Q: What does r²SCAN give for Pu4YCo3 (I4/mcm) (remark: doubtful)?
A: The transverse speed of sound in a polycrystal is 1.142 km/s and the elastic Debye temperature is 138.6 K.

Q: What does SevenNet-0 (machine-learned potential) give for TaNbN2 (Pm) (Pm order with 42% unlike pairs)?
A: The transverse speed of sound in a polycrystal is 2.701 km/s and the elastic Debye temperature is 399.8 K.

Q: What does MACE-MPA-0 (machine-learned potential) give for MnPd6In (Cmmm)?
A: The transverse speed of sound in a polycrystal is 2.147 km/s and the elastic Debye temperature is 285.2 K.

Task: estimate the GFN1-xTB (tight binding) result for AlB6As7 (R3).
Answer: transverse speed of sound in a polycrystal 4.366 km/s and elastic Debye temperature 594.7 K

Task: estimate the PBEsol result for Cs2YbBrCl3 (Cmmm).
Answer: transverse speed of sound in a polycrystal 1.485 km/s and elastic Debye temperature 151.5 K

Q: What does r²SCAN give for In4Al2PAs5 (P3m1)?
A: The transverse speed of sound in a polycrystal is 2.619 km/s and the elastic Debye temperature is 293.1 K.

Q: What does r²SCAN give for Ba2Cu2Cd2S5 (C2/m)?
A: The transverse speed of sound in a polycrystal is 2.141 km/s and the elastic Debye temperature is 249.7 K.

Task: estimate the r²SCAN result for Zr4VC4 (I4/m).
Answer: transverse speed of sound in a polycrystal 4.662 km/s and elastic Debye temperature 641.4 K

Q: What does r²SCAN give for Tl2PdF3Cl (Amm2)?
A: The transverse speed of sound in a polycrystal is 1.156 km/s and the elastic Debye temperature is 138.3 K.

Q: What does r²SCAN give for SiGe (I-4)?
A: The transverse speed of sound in a polycrystal is 4.022 km/s and the elastic Debye temperature is 476.6 K.

Q: What does PET-MAD-S 1.6 (machine-learned potential) give for HfIr6Sn (Cmmm) (Cmmm order)?
A: The transverse speed of sound in a polycrystal is 2.736 km/s and the elastic Debye temperature is 363.9 K.

Q: What does PBEsol give for Sr2AuBiO6 (C2/m)?
A: The transverse speed of sound in a polycrystal is 2.058 km/s and the elastic Debye temperature is 279.4 K.

Task: estimate the MEAM (force field) result for Mn6Fe3Co2Ni (Cc).
Answer: transverse speed of sound in a polycrystal 2.499 km/s and elastic Debye temperature 367.9 K

Task: estimate the PBEsol result for CsAlSe2 (C2/c).
Answer: transverse speed of sound in a polycrystal 1.369 km/s and elastic Debye temperature 141.4 K

Task: estimate the PET-OMat-S (machine-learned potential) result for Ta5VRhNi (P1) (P1 order with 58% unlike pairs).
Answer: transverse speed of sound in a polycrystal 2.488 km/s and elastic Debye temperature 327.0 K

Task: estimate the PBEsol result for Sc3Mn2Ag (P4/mmm).
Answer: transverse speed of sound in a polycrystal 2.545 km/s and elastic Debye temperature 330.4 K